Calculated properties

| crystal | space group | theory | energy above hull [meV/atom] | cohesive energy [eV/atom] | density [g/cm³] |
|---|---|---|---|---|---|
| Cs3Cu3P2 | R-3m | r2SCAN+rVV10 | 0.0 | 3.12 | 4.84 |